Simulation summary

When the (010) surface plane of NiPdGe2 [Pmn21] (5.6 Å thick layer) is calculated with optB86b-vdW, the density of electronic states g(E) within roughly 0.2 eV on either side of the Fermi level is 0.663 states/eV per atom.

When a sheet of HfSSe [P21/m] (1 layer) is calculated with HSE06@PBE, the theoretical minimum direct energy gap is 1.642 eV.

When SnHfS4 [Imma] is calculated with PET-MAD-S 1.6 (machine-learned potential), the volume per atom is 23.5 Å3/atom.

When PdSe2 [Pa-3] is calculated with PBEsol, the density of electronic states g(E) within roughly 0.4 eV on either side of the Fermi level is 0.552 states/eV per atom.

When Bi2Sb2Se3TeS2 [Cm] is calculated with PBE+D3(BJ), the E_form is -0.34 eV per atom.

We ran PBEsol on the (010) surface plane of TiSi [Cmmm] (6.3 Å thick layer) and found that its theoretical E_g is 0.00 eV. In experiments on bulk TiSi (Pnma), the band gap is 0 eV (metallic, no gap).

When AlGa4N3P2 [R3m] is calculated with MACE-MPA-0 (machine-learned potential), the G_H is 50.96 GPa, the Hill Young's modulus E_H is 131.0 GPa, the stiffness matrix element C11 is 154.2 GPa, the stiffness matrix element C12 is 50.83 GPa, the stiffness matrix element C13 is 72.77 GPa and the stiffness matrix element C33 is 249.8 GPa.

We ran PBEsol+D3 on Li4Cl3F [Pm-3m] (remark: doubtful: it includes the strain energy of another functional's geometry) and found that its energy relative to the composition-weighted average of LiF and LiCl in their Fm-3m forms is 121.0 meV/atom.